First-principles data

Calculations on the carbon–carbon complex (C_O–C_O) in monoclinic ZrO2 in P2_1/c, no. 14 (charge -1, spin 1/2, on the O site with 4 Zr at a mean 2.21 Å and the O site with 3 Zr at a mean 2.09 Å, about C1 symmetry, nucleus: Zr with 5 O at 2.04 to 2.51 Å and 2 C at 2.14 to 2.18 Å, 2.18 Å from the atom with the most spin) with DFT-HSE06 (remark: hardly checked against measurements for such a metal; this charge is never the stable one; much of the isotropic part may be the PAW potential's error; the isotropic part is numerically unsure by about 3 MHz; the orbital term is left out, and may be large; the isotropic part lacks core polarization) yield a ⁹¹Zr hyperfine interaction tensor eigenvalue closest to zero of 8.48 MHz, an intermediate-magnitude principal value of the ⁹¹Zr hyperfine tensor of 8.52 MHz and a largest-magnitude principal value of the ⁹¹Zr hyperfine tensor of 10.6 MHz.

Calculations on the aluminum–tungsten complex (Al_Zr–W_Hf) in HfZrO4 in Pc, no. 7 (polar orthorhombic phase, Hf and Zr in alternate (001) planes, charge +2, spin 1/2, about C1 symmetry, nucleus: Zr with 7 O at 2.05 to 2.53 Å, 2.53 Å from the atom with the most spin) with DFT-HSE06 (remark: the isotropic part is numerically unsure by about 3 MHz; the isotropic part lacks core polarization) yield a ⁹¹Zr hyperfine interaction tensor eigenvalue closest to zero of 2.68 MHz, an intermediate-magnitude principal value of the ⁹¹Zr hyperfine tensor of 4.73 MHz and a largest-magnitude principal value of the ⁹¹Zr hyperfine tensor of 4.89 MHz.